Computed values

Task: estimate the HSE06 result for Zn on the Si site (Zn$_{Si}$) in C1 N4 Si2 in No. 41 (remark: this charge state isn't settled).
Answer: nearest-neighbour distance d$_{NN}$ of Zn (neighbour: N), charge 0 1.92 Å, magnitude of the Zn displacement from its lattice site for defect charge 0 0.21 Å, nearest-neighbour distance d$_{NN}$ of Zn (neighbour: N), charge -1 1.94 Å, magnitude of the Zn displacement from its lattice site for defect charge -1 0.11 Å, nearest-neighbour distance d$_{NN}$ of Zn (neighbour: N), charge -2 1.94 Å and magnitude of the Zn displacement from its lattice site for defect charge -2 0.21 Å